Simulation summary

## low-density amorphous InGaZnO4 (5.53 g/cm³), O atom (neighbours Ga at 1.85 Å (which has 4 O), Zn at 1.90 Å (5 O), Zn at 1.92 Å (3 O); 2.61 Å from the defect) at an O vacancy holding two H (charge +1; as two H on metals; the missing O was bonded to 1 Ga and 2 Zn; nearest metals Zn at 1.8 Å, Ga at 2.2 Å, Zn at 2.5 Å, Zn at 3.3 Å and Ga at 3.7 Å)
r2SCAN results
remark: a learned potential made the glass; the structure isn't a minimum in HSE06; this form is never the stable one in HSE06
net s spin on the atom (in its PAW sphere): 0.003 electrons
net p spin on the atom (in its PAW sphere): 0.123 electrons